Calculations on MnFeCo3PtNi2 [P2/m] (+3.6% biaxial strain in the (001) plane, other dimensions held) with HSE12 yield a density of electronic states g(E) within roughly 0.2 eV on either side of the Fermi level of 0.209 states/eV per atom, a spin polarisation of the electronic states near the Fermi level of -26.87 % and a largest atomic spin magnetic moment of 4.089 μ_B.
Calculations on In5 N4 P1 [I4̄m2] with GGA-PBEsol yield a density of electronic states g(E) within roughly 0.2 eV on either side of the Fermi level of 0.115 states/eV per atom.
Calculations on S1 Se5 Sn2 Ta1 [P3m1] (-2.25% biaxial strain in the (0001) plane, other dimensions held) with TASK yield a density of electronic states g(E) within roughly 0.2 eV on either side of the Fermi level of 0.223 states/eV per atom.
With v2-sregTM, we obtain for Ag2 As1 Pd2 Sb1 [P4mm] (on the lattice of Rh2Pd2SbAs) a density of electronic states g(E) within roughly 0.2 eV on either side of the Fermi level of 0.386 states/eV per atom.